Computed values

DFT (r2SCAN) run on amorphous Ta86Ge14 oxide (remark: a learned potential made the glass) finished: ε(0) = 16.1